Simulation summary

r2SCAN+rVV10 predicts that OH/H2O-terminated AlN(0001) (3:1, one ligand on every top Al) after HF adsorption at 6.0 nm⁻² (periodic surface cell, 1.00 nm² in area) (remark: a rebuilt layer, which a real surface needn't reach; the polar slab has an unscreened field; the starting surface has a lower form) has a mean Bader charge per added hydrogen atom bonded to 1 N of 0.39 e and a ⟨d(H–N)⟩ for added H bonded to 1 N of 1.021 Å.
r2SCAN ΔSCF on r2SCAN+rVV10 geometries predicts that a C atom (bonded to 3 H and N; one of 6 alike) of intact adsorbed ZrCp(NMe2)3 on clean Cu(111) (adsorbate coverage of 0.67 per nm²) (remark: its lab check passed, but had no case like this) has an EB(C 1s) (EF = 0, calibrated to one experimental line) of 285.53 eV.
rev-vdW-DF2 gives the reaction Rh(EtCp)(cod)* → Rh(cod)* + (EtCp)* on Rh(111) precovered with 5.7 NH per nm² (1.57 nm² cell, cod: 1,5-cyclooctadiene) (remark: the saddle is mainly another motion than the bond's breaking) a stretched Rh-C bond length in the TS geometry (bond breaking) of 2.23 Å, a TS imaginary mode frequency with a frozen slab (absolute value) of 53 cm⁻¹, a transition-state net Bader charge of the adsorbate of -0.12 e and a zero-point energy correction to the forward activation energy of -0.18 eV.
r2SCAN predicts that a S interstitial in Al3Ni2 (P-3m1) (most stable site, S replaces Ni and kicks it off its lattice site, S bonded to 7 Al, displaced Ni off-lattice, S referenced to S2 gas) (remark: not checked against measurements; the lowest interstitial has a host atom off its site, which may take a high barrier to reach; in the undisturbed crystal it would dissolve less, bind to vacancies more strongly and perhaps move faster) has a dissolution energy neglecting zero-point vibrations of 0.74 eV and an E_sol (with ZPE) of 0.76 eV.
r2SCAN+rVV10 predicts that the etch step (*O)3SiF + CHF3(g) → (*O)2SiF2 + *OCHF2 (CHF3 breaking the Si-O back bond) on amorphous SiO2 with 4.1 F per nm² (at the Si that starts bonded to F at 1.56, O at 1.61, O at 1.62 and O at 1.64 Å, whose 1.64 Å bond breaks, 1.45 nm² cell) (remark: one edge is a state of the slab's back; one patch of a glass that a learned potential made; one site of one small amorphous model; the surface is metastable, as it has a lower form) has a highest occupied level of the slab relative to the vacuum level before reaction of -8.84 eV and a position of the slab's lowest empty level prior to reaction, with the vacuum level set to zero of -2.35 eV.
r2SCAN+rVV10 on rev-vdW-DF2 geometries gives an ordered monolayer of the amine C8H19N (R-NH2 → RNH2*, R = octyl) on bare β-Ga2O3(010) (1.46 molecules per nm², 1 per cell) (remark: not checked against measurements; the uncoated surface has a lower, rebuilt form) an average reaction energy per adsorbate (uncoated surface and gas as reference, negative = favourable) of -2.84 eV.
r2SCAN gives a Mo interstitial in N5Ta4 (I4/m) (remark: not checked against measurements) a dissolution energy of Mo, referenced to bulk Mo of 2.03 eV.
RPBE//rev-vdW-DF2 predicts that the reaction AlH(CH3)2* → Al(CH3)2* + H* on Al/Ni-terminated NiAl(110) precovered with 3.2 CH2CHCH2 per nm² (0.94 nm² cell) (remark: the layer rearranges into a lower form than its reference) has an activation energy of the reverse reaction from the separately adsorbed products of 0.44 eV.